DFT results

[PET-MAD-S 1.6 (machine-learned potential)] tetragonal Zr2Ge (space group I4/mcm, tetragonal): frequency of the lowest Γ-point optical mode (negative values denote imaginary frequencies) = 110.0 cm-1
[DFT (LDA)] tetragonal ZrTa3Ge4Te4 (space group I4mm, tetragonal): DOS near EF (about ±0.4 eV) = 0.440 states/eV per atom
[HSE06+BSE] trigonal RbLiSnCl6 (space group P312, trigonal), -1.6% biaxial strain in the (0001) plane: Eb^exc of the direct-exciton ground state = 1.940 eV, lowest bright exciton energy = 3.020 eV
[DFT (PBEsol)] Ga6Si5 (space group R-3c), on the lattice of Al6Si5: frequency of the lowest Γ-point optical mode (negative values denote imaginary frequencies) = 43.93 cm-1
[vdW-DF2] rhombohedral ordered AlP0.2Sb0.8 (space group R3m, rhombohedral): formation energy from the elements = -0.40 eV per atom
[hybrid DFT (HSE06)] cubic SrPdZn4 (space group F-43m, cubic) (remark: doubtful: it includes the strain energy of another functional's geometry): formation energy from the elements = -0.31 eV per atom
[MS-B86bl] orthorhombic BaCaPbBi (space group Pmmm, orthorhombic): DOS near EF (about ±0.2 eV) = 0.519 states/eV per atom, average vF = 7.582 10⁵ m/s
[DFT (LDA)] tetragonal ordered InP0.5As0.5 (space group I-42d, tetragonal): elastic constant C44 = 40.74 GPa, Poisson's ratio (Voigt–Reuss–Hill average) = 0.296, empirical Vickers hardness estimate = 4.613 GPa, isotropic aggregate VP = 4.451 km s⁻¹, transverse sound velocity vt of the polycrystalline aggregate = 2.398 km s⁻¹, θD from elastic constants = 268.3 K
[evGW@r2SCAN] Rb6Au4BrCl (space group I4/mmm), on the lattice of Cs6Au4BrCl: calculated lowest direct band-gap energy E_dir = 3.107 eV
[DFT (r2SCAN)] tetragonal BaZrCu (space group P4/nmm, tetragonal), on the lattice of BaZrPt: bulk resistivity at room temperature = 119.1 uOhm cm
[hybrid DFT (HSE06)] NaAgCdGeSe4 (space group I-4), +0.5% uniaxial strain along [100]: volume per atom = 27.8 Å^3/atom
[DFT (r2SCAN)] monoclinic Rb2CAs2 (space group C2/m, monoclinic) (remark: without LO-TO splitting): highest phonon wavenumber at q = 0 (without LO–TO splitting) = 1120 cm-1
[DFT (r2SCAN)] In2Al2P3As (space group R3m), +2% uniaxial strain along [0001], other dimensions held (remark: doubtful): static dielectric constant = 11.5
[LAK] tetragonal Ba2MgTe2I2 (space group I4/mmm, tetragonal): volume per atom = 41.7 Å^3/atom
[hybrid DFT (HSE06)] rhombohedral ordered In0.25Al0.75As0.5Sb0.5 (space group R3m, rhombohedral), -1.5% biaxial strain in the (0001) plane: calculated bandgap = 1.15 eV
[DFT (PBEsol)] orthorhombic Ba2WO5 (space group Pnma, orthorhombic), +1.2% uniaxial strain along [100]: frequency of the lowest Γ-point optical mode (negative values denote imaginary frequencies) = 43.50 cm-1, ⟨ε∞⟩ = 4.622, direction-averaged n(0) = 2.150
[MGGAC] monoclinic Ga2FeAsS3 (space group Cm, monoclinic) (remark: not the ground state): magnetic moment = 0.71 Bohr magnetons per atom
[SevenNet-0 (machine-learned potential)] tetragonal Ba2SrSnO (space group P4/mmm, tetragonal): formation energy from the elements = -1.48 eV per atom
[LAK] tetragonal Hf3Cu (space group P4/mmm, tetragonal): formation energy from the elements = -0.04 eV per atom
[DFT (r2SCAN)] rock-salt CdS (space group Fm-3m, cubic), +1.5% uniaxial strain along [001]: frequency of the lowest Γ-point optical mode (negative values denote imaginary frequencies) = 104.6 cm-1
[DFT (r2SCAN)] cubic TaNiCuZn (space group F-43m, cubic): density = 11.65 g/cm3, mean nearest-neighbour distance = 2.574 Å, unit-cell parameter a = 5.945 Å, average Ta-site bond length (8 nearest neighbors) = 2.574 Å
[hybrid DFT (HSE06)] tetragonal ZrHfAg (space group P4/nmm, tetragonal), on the lattice of ZrTaAg: calculated bandgap = 0.00 eV
[r2SCAN+D3(BJ)] triclinic SbI3Br2Cl6 (space group P-1, triclinic), at 4.5 GPa: unit-cell parameter a = 6.678 Å, length of lattice vector b = 6.599 Å, unit-cell edge length c = 7.375 Å, density = 4.583 g/cm3, mean nearest-neighbour distance = 2.455 Å, shortest Br–X distance (X in the first shell) = 2.484 Å
[hybrid DFT (HSE06)] orthorhombic Ba2Cu3P (space group Pmm2, orthorhombic), on the lattice of Ba2Pd3P: DOS near EF (about ±0.2 eV) = 0.375 states/eV per atom
[GW (G₀W₀@HSE06)] orthorhombic ordered Ga0.5Al0.5BSb2 (space group Pmm2, orthorhombic): calculated bandgap = 0.64 eV
[optPBE-vdW] tetragonal Mo2RuIr5Al4 (space group I4/mmm, tetragonal): formation energy from the elements = -0.70 eV per atom
[DFT (PBEsol)] cubic LiAl2 (space group Fm-3m, cubic): volume per atom = 17.5 Å^3/atom
[HISS+SOC] tetragonal ZrWAg (space group P4/nmm, tetragonal): calculated bandgap = 0.00 eV
[AM05] monoclinic Ni5Ge (space group C2/m, monoclinic): DOS near EF (about ±0.2 eV) = 1.333 states/eV per atom, DOS spin polarization near EF = -24.04 %, largest local magnetic moment (spin contribution) = 0.183 μB
[DFT (r2SCAN)] orthorhombic HfGe2 (space group Fddd, orthorhombic): DOS near EF (about ±0.2 eV) = 0.306 states/eV per atom
[DFT (r2SCAN)] triclinic Cu2PbGe3As6 (space group P1, triclinic): DOS near EF (about ±0.4 eV) = 0.122 states/eV per atom, max. Γ phonon freq. (computed cell) = 271.1 cm-1, enthalpy of mixing ΔH_mix from the Cc end members CuGe2As3 and CuPb2As3 = 12.85 meV/atom
[r2SCANh] orthorhombic YSc2AlN4 (space group Cmmm, orthorhombic), +3.6% biaxial strain in the (010) plane, other dimensions held: calculated lowest direct band-gap energy E_dir = 1.365 eV